- B4NdOs in Pbam: r2SCAN K0 232 GPa
- LaAlN2 in I-42d: r2SCAN K0 140 GPa
- NaYSn in P63/mmc: r2SCAN K0 47 GPa
- CaFeNiO9P2 in Pnma: r2SCAN+U K0 101 GPa
- y-yttrium disilicate: r2SCAN+rVV10 K0 118 GPa [measured: Y2Si2O7 (γ, P21/c): bulk modulus = 112 GPa (ceramic)]
- Ba2Li6Mg2O19Ti6 in R-3: r2SCAN+U K0 116 GPa
- La2Pd2S in P-3m1: r2SCAN K0 64 GPa
- K4Ce3O7(O2) in Cm: r2SCAN K0 68 GPa
- Hg2Pt5Ti in I4/mmm: r2SCAN K0 167 GPa
- HfCoP in Pnma: r2SCAN K0 220 GPa
- BaCdSiTe4 in I222: r2SCAN+rVV10 K0 25 GPa
- Mn2Co2GeSi in P4mm: r2SCAN K0 125 GPa
- Ge4O12Sr2Th in P4/nbm: r2SCAN K0 114 GPa
- LiS2Y in R-3m: r2SCAN+rVV10 K0 54 GPa
- IInPb2Te2 in Cmcm: r2SCAN+rVV10 K0 24 GPa
- TaPtGa in F-43m: PBEsol K0 194 GPa